Calculated properties

formula & space group & method & result \\
\hline
Al1 Nb2 Ni2 & Cmmm, No. 65 & r²SCAN & unscreened Drude plasma frequency ħω_p 4.63 eV; minimum unscreened ħω_p over polarizations 3.01 eV; energy of the lowest-lying plasmon 16.69 eV; solar absorptance α$_s$ (opaque) 40 %; visible transmittance T$_{vis}$ at a film thickness of 10 nm 17 %; hyperbolic window width 0.00 eV \\
In1 Pd14 Y1 & P4/mmm, No. 123 & r²SCAN & unscreened Drude plasma frequency ħω_p 3.91 eV; minimum unscreened ħω_p over polarizations 3.41 eV; LSPR quality factor −ε′/ε″ (λ = 633 nm) 0.56; solar absorptance α$_s$ (opaque) 33 %; visible transmittance T$_{vis}$ at a film thickness of 10 nm 26 %; hyperbolic window width 0.00 eV \\
La2PdAu3Sn2 & P3m1 & r²SCAN & unscreened Drude plasma frequency ħω_p 3.95 eV; minimum unscreened ħω_p over polarizations 2.31 eV; energy of the lowest-lying plasmon 11.51 eV; solar absorptance α$_s$ (opaque) 43 %; visible transmittance T$_{vis}$ at a film thickness of 10 nm 34 %; hyperbolic window width 0.00 eV \\
Sr2Pd3P3 & Immm & r²SCAN & unscreened Drude plasma frequency ħω_p 3.14 eV; minimum unscreened ħω_p over polarizations 2.01 eV; energy of the lowest-lying plasmon 14.52 eV; solar absorptance α$_s$ (opaque) 55 %; visible transmittance T$_{vis}$ at a film thickness of 10 nm 44 %; hyperbolic window width 0.00 eV \\